DFT results

When a Pt14CuGe(101) slab [P-1] is calculated with r2SCAN (remark: perhaps lowered by a distortion), the surface energy per unit area is 1.61 J/m^2.

When the (112) surface of Mg5Ag9 [P4/mmm] is calculated with r2SCAN, the surface energy per unit area is 1.00 J/m^2.

We ran r2SCAN on a Li3Ga5N6(010) slab [Cm] and found that its surface energy per unit area is 1.55 J/m^2.

We ran r2SCAN on a NaPd3Si2(011) slab [Imma] and found that its surface energy per unit area is 1.18 J/m^2.

When a Nb2Au2Hg7Pb5S4(001) slab [Pm] (same orientation, cut at a different position) is calculated with r2SCAN, the surface energy per unit area is 0.28 J/m^2.

We ran r2SCAN on a Ni3ZnC(100) slab [Pm-3m] (spin polarization neglected) and found that its surface energy per unit area is 1.67 J/m^2.

When a CuO2(110) slab [Pnnm] is calculated with r²SCAN+U+rVV10 (remark: may be polar), the surface energy per unit area is 1.42 J/m^2.

When a NaSr3Mn4O12(01-11) slab [P-3m1] is calculated with r2SCAN, the surface energy per unit area is 0.99 J/m^2.

We ran r²SCAN+rVV10 on an Os3AsP5(310) slab [Pmn2_1] and found that its surface energy per unit area is 2.00 J/m^2.

When a BaTbCuSeS2(001) slab [Pnma] is calculated with r2SCAN, the surface energy per unit area is 0.63 J/m^2.

When the (010) surface of Bi2Mg16Cd7Te23 [P1] is calculated with r2SCAN, the surface energy per unit area is 0.33 J/m^2.

We ran r2SCAN on a rhombohedral KNbO3(12-32) slab [R3m] and found that its surface energy per unit area is 0.99 J/m^2.

When the (110) surface of Rb2SnO3 [Cmcm] is calculated with r2SCAN, the surface energy per unit area is 0.39 J/m^2.

We ran r2SCAN on a CaB2C2(101) slab [I4/mcm] and found that its surface energy per unit area is 1.49 J/m^2.

When a Ga15Al16Ge2As31(01-12) slab [R3m] is calculated with r2SCAN (remark: may be polar), the surface energy per unit area is 1.00 J/m^2.

We ran r²SCAN+rVV10 on the (111) surface of MoZn4In8Sn3Sb15Te [Pm] and found that its surface energy per unit area is 0.66 J/m^2.

When a CaAlRhO4(101) slab [Pnma] is calculated with r2SCAN, the surface energy per unit area is 1.77 J/m^2.

When a (210) slab of tausonite (SrTiO3) is calculated with r²SCAN+rVV10, the surface energy per unit area is 1.51 J/m^2.

We ran r2SCAN on a Cs13LiMgGe16(210) slab [P2_1/c] (remark: may be polar) and found that its surface energy per unit area is 0.26 J/m^2.

We ran PBEsol on a Li4Ta3Mo4Re3N16(311) slab [Amm2] (remark: may be polar) and found that its surface energy per unit area is 2.31 J/m^2.

We ran r²SCAN+rVV10 on the (001) surface of Lu2Pd [I4/mmm] and found that its surface energy per unit area is 1.07 J/m^2.

When a Mo3Ga2N2(0001) slab [P-6m2] is calculated with r2SCAN, the surface energy per unit area is 1.64 J/m^2.

We ran r2SCAN on the (10-13) surface of Zn2Mo3O8 [P63mc] (remark: may be polar) and found that its surface energy per unit area is 1.31 J/m^2.

When a Pt4Cu(231) slab [I4/m] is calculated with r2SCAN, the surface energy per unit area is 1.85 J/m^2.